{"formula": "Ca2Pd2Ag", "sg": "Immm", "case": "(100) face, 4.5 Å film", "xc": "r2SCAN meta-GGA", "surface energy γ [J/m^2]": 1.0}
{"formula": "IrCu8", "sg": "I4/mmm", "case": "neutral iridium antisite on the copper site (IrCu) (next to 11 Cu and 1 Ir), 27-atom cell, Ir-rich", "xc": "r2SCAN meta-GGA", "formation enthalpy [eV]": 0.6}
{"formula": "Ag3Cu7", "sg": "P4mm", "case": "(110) face, 7.7 Å film", "xc": "r2SCAN+SOC", "remark": "doubtful: it includes the strain energy of another functional's geometry", "surface energy γ [J/m^2]": 1.4}
{"formula": "KLuO2", "sg": "P63/mmc", "case": "neutral lutetium vacancy defect (VLu), 32-atom cell", "xc": "SCAN+rVV10", "total spin magnetic moment of the cell [Bohr magnetons]": 2.942, "max. atomic spin moment m_s [Bohr magnetons]": 0.409}
{"formula": "RuO2", "sg": "Pa-3", "case": "calcium on the ruthenium site (CaRu), 1 in 8", "xc": "r2SCAN meta-GGA", "unit-cell parameter a [Å]": 4.912, "avg. dopant–NN distance (6 neighbors) [Å]": 2.250, "relative variation of the volume per atom [%]": 4.549}
{"formula": "Zr3SSe4Te", "sg": "P3m1", "case": "arsenic on the sulfur site (AsS), 1 in 4", "xc": "PET-OMAD-S (machine-learned potential)", "remark": "doubtful: it includes the strain energy of another functional's geometry", "substitution energy E_sub [eV]": 1.9}
{"formula": "RbFeS2O8", "sg": "P-3", "case": "neutral S interstitial, 36-atom cell", "xc": "GGA-PBEsol", "remark": "not the ground state", "total spin magnetic moment of the cell [Bohr magnetons]": 15, "max. atomic spin moment m_s [Bohr magnetons]": 3.913}
{"formula": "Ti3Ni4", "sg": "R-3", "case": "Y substituting for Ti, 1 in 12", "xc": "r2SCAN meta-GGA", "substitution energy E_sub [eV]": 0.8}
{"formula": "Pt3Sn2", "sg": "Cmcm", "case": "neutral platinum vacancy defect (VPt) (9-fold site), 30-atom cell, Pt-rich", "xc": "optB88-vdW", "remark": "doubtful: it includes the strain energy of another functional's geometry", "formation enthalpy [eV]": 0.5}
{"formula": "Ba5SrTi4O14", "sg": "Amm2", "xc": "GW (G0W0@r2SCAN)", "calculated energy band gap [eV]": 3.5}
{"formula": "CrBr2", "sg": "P42/mnm", "case": "(001) face, 7.5 Å film", "xc": "HSE06 hybrid DFT", "magnetic moment [μ_B/atom]": 1.3}
{"formula": "CuAl3", "sg": "R-3m", "case": "(11-20) surface, 7.0 Å film", "xc": "GGA-PBEsol", "E_vac − E_F [eV]": 4.2}